We ran r2SCAN on Na₃MnH₆ (R3̄, no. 148) (remark: without LO-TO splitting) and found that its highest zone-center phonon is 1787 cm⁻¹.
When Cu₃Ag (I4/mmm, no. 139) (at the lattice parameters of Pd₃Ag) is calculated with r2SCAN, the resistivity from phonons at 300 K (in the basal plane) is 6.193 μΩ cm, the resistivity from phonons at 300 K (along c) is 6.334 μΩ cm, the electron-phonon coupling constant λ is 0.416 and the electrons' mean free path at 300 K is 13.45 nm.
When Li₄NCl (R3̄m, no. 166) ((0001) biaxial strain, ε = -1%) is calculated with rev-vdW-DF2, the electron effective mass is 0.40 electron masses.
When B2 NiMn (+4.5% axial strain in the [111] direction) is calculated with r2SCAN, the density of states within about 0.2 eV of the Fermi level is 0.513 states/eV per atom, the mean Fermi velocity is 4.341 10⁵ m/s, the spin polarisation near the Fermi level is -37.84 %, the largest spin moment on one atom is 3.905 μB, the energy relative to the unstrained cell is 21.01 meV/atom and the uniaxial stress, positive in tension is 11.13 GPa.
We ran r²SCAN+D3(BJ) on Sb₄Se₃ (Pnma, no. 62) (remark: without LO-TO splitting) and found that its highest zone-center phonon is 222 cm⁻¹.
When MgRh₅ (P6̄2m, no. 189) is calculated with LDA, the density of states within about 0.2 eV of the Fermi level is 1.165 states/eV per atom.
We ran HSE06 on Cs2SrMnI2Br4 (I4/mmm) and found that its lowest optical phonon at the zone centre (negative if imaginary) is -25.78 cm⁻¹.
When stannite Ag₂ZnSiSe₄ is calculated with HSE06, the volume is 24.4 Å³ per atom.